First-principles data

We ran HSE on Zr(Hf)-V(O) in hafnium(IV) oxide (Pca2_1) (charge -1, spin 1/2, on the O site with 4 Hf at a mean 2.18 Å, about C1 symmetry, nucleus: Hf with 7 O at 2.04 to 2.22 Å, 3.93 Å from the atom with the most spin) (remark: hardly checked against measurements for such a metal; the electron may be partly the host's own; the orbital term is left out, and may be large; the isotropic part lacks core polarization) and found that its ¹⁷⁷Hf A-tensor eigenvalue of smallest magnitude is 8.21 MHz, its intermediate-magnitude principal value of the ¹⁷⁷Hf hyperfine tensor is 8.36 MHz and its largest-magnitude principal value of the ¹⁷⁷Hf hyperfine tensor is 9.50 MHz.